Calculated properties

At the HSE06 ΔSCF on r2SCAN+rVV10 geometries level, a C atom (in C2H5; bonded to 2 H and C, and to Si of the surface) of reacted ZnEt2 (split into C2H5Zn (on Ge) and C2H5 (on Si)) on Si<sub>0.5</sub>Ge<sub>0.5</sub>(100)-(2×1):H with one H per dimer atom (surface coverage 0.82 nm⁻²) (remark: its lab check passed, but had no case like this; one random arrangement of the alloy; other products may be lower) shows a C 1s binding energy (referenced to the vacuum level of the adsorbate-free surface, calibrated to one measured line) of 289.03 eV. At the transition-state theory on rev-vdW-DF2//r2SCAN+rVV10 level, the reaction Mo(NtBu)2(NMe2)2 → Mo(NtBu)2(NMe2)* + NMe2* (Mo(NtBu)2(NMe2)2 = bis(tert-butylimido)bis(dimethylamido)molybdenum) at a full inhibitor layer of bis(dimethylamino)dimethylsilane (bound by SiMe2(NMe2)2 → SiC4H12N* + C2H6N*; 1.1 per nm²), less one molecule per cell, on TiN(100) (clean surface) (1.78 nm² periodic slab, gas held at 10 Pa) (remark: not checked against measurements; an unconfirmed saddle; with estimated vibrations) shows a log10 of the net turnover frequency in s⁻¹ at 150 °C, neglecting competing reactions of -7.0, a log10 of the net turnover frequency in s⁻¹ at 250 °C, neglecting competing reactions of -3.2 and a log10 of the net turnover frequency in s⁻¹ at 350 °C, neglecting competing reactions of -0.9.